DFT results

Calculations on the gas-phase reaction Al(C2H5)2I → AlH(C2H5)I + C2H4 with rev-vdW-DF2//PBE0-D3(BJ) (remark: the same calculation in ωB97M-V missed its lab check on main-group barriers; the saddle lies below the separated products) yield a one-step enthalpy of activation, 298 K of 116.3 kJ mol⁻¹.